MgAg4Ga4 [C2/m, no. 12]; r²SCAN; shear modulus G: 13.6 GPa; Young modulus: 38.3 GPa; Poisson coefficient: 0.41; elastic anisotropy (universal index): 1.4